Q: What does r²SCAN+rVV10 give for AlMe3 adsorbed on bare cubic TaN(100), distorted (coverage 0.65 per nm², intact) (remark: the thin slab distorts; the surface is metastable, as it has a lower form)?
A: The shortest bond from adsorbate C to surface Ta is 2.53 Å, the shortest bond from adsorbate H to surface Ta is 2.28 Å, the shortest bond from adsorbate Al to surface N is 1.91 Å and the largest change in Al-C bond length on adsorption is 0.083 Å.